DFT results

Task: estimate the PBE+SOC result for hexagonal HfB2 (12 GPa).
Answer: DOS within ~0.2 eV of EF 0.096 states/eV per atom

Q: What does MACE-MPA-0+D3(BJ) (machine-learned potential) give for SrHgPBr (space group Pmm2)?
A: The atomic volume is 30.5 Å^3/atom.

Task: estimate the r2SCAN result for Pb3ZrSn2O9 (space group #65).
Answer: calculated band gap 3.13 eV

Task: estimate the PET-OMat-S (machine-learned potential) result for Pt4Au3 (space group R3m).
Answer: B0 189 GPa

Task: estimate the PBE result for PtPdNi2Si4 (space group Pm).
Answer: atomic volume 13.8 Å^3/atom

Task: estimate the PET-OMAD-S (machine-learned potential) result for InAl2P3 (space group #156) (at the lattice parameters of InAl2As3).
Answer: B0 47 GPa

Task: estimate the PBE result for TaCrMoC3 (space group P3m1) (+1% biaxial strain in the (0001) plane).
Answer: ε⊥ (normal to the (0001) plane) -0.889 %

Task: estimate the PBEsol result for HfTiCSi (space group R3m) (+1.5% biaxial strain in the (0001) plane).
Answer: DOS within ~0.2 eV of EF 0.431 states/eV per atom and mean Fermi speed 4.598 10⁵ m/s

Q: What does HSE06 give for ordered Sc0.75In0.25N (space group #221) (20 GPa)?
A: The calculated band gap is 1.07 eV.

Q: What does LDA give for Si2CGe (space group #25)?
A: The lowest zone-centre optic mode frequency (negative when imaginary) is 163.8 1/cm.

Q: What does HSE06@PBE give for ZnCd5Se5Te (space group #8)?
A: The calculated band gap is 1.24 eV.

Task: estimate the LDA result for B32 LiIn (at the lattice parameters of LiCd) (remark: without LO-TO splitting).
Answer: maximum zone-center phonon frequency (no LO-TO splitting) 353 1/cm

Task: estimate the GFN1-xTB (tight binding) result for 3C-SiC (uniaxial strain ∥ [110]: -3%).
Answer: lowest zone-centre optic mode frequency (negative when imaginary) 689.2 1/cm

Q: What does PBEsol give for ordered Mg0.75Cd0.25 (space group #221) (uniaxial strain ∥ [001]: +1.6%)?
A: The calculated band gap is 0.00 eV.

Task: estimate the PBEsol result for Sc2InN3 (space group #12).
Answer: heat of formation -1.31 eV/atom

Q: What does r2SCAN give for an ultrathin sheet of Sn2VSe6 (in-plane strain: +1.5%, biaxial)?
A: The total magnetic moment per atom is 0.13 Bohr magnetons per atom.